compound & space group & theory & remark & result & experiment \\
\hline
hexagonal close-packed Re & - & r2SCAN meta-GGA & doubtful & average electron speed at the Fermi level 5.302 10⁵ m/s & - \\
Pb2HfTiO6 & Pmm2 & DFT (PBEsol) & - & density ρ 9.189 g cm⁻³; average distance from each atom to its closest neighbor 2.041 Å; lattice parameter a 4.015 Å; lattice constant b 7.935 Å; lattice parameter c 4.179 Å; Hf-site bond length averaged over the 6 nearest neighbours 2.066 Å & - \\
AgInSb2 & P-6m2 & r2SCAN meta-GGA & doubtful & near-Fermi-level density of states (DOS, window half-width ≈ 0.2 eV) 0.483 states/eV per atom & - \\
chalcopyrite CdSnAs2 & - & PET-OMat-S (machine-learned potential) & - & C44 26.71 GPa; isotropic Poisson ratio (VRH) 0.304; polycrystalline longitudinal sound velocity 3.562 km s⁻¹; transverse acoustic velocity v_T in polycrystalline form 1.891 km s⁻¹; Debye temperature from elastic constants 203.4 K & transverse speed of sound 2.06 km/s, Debye temperature 223 K (from elastic constants) \\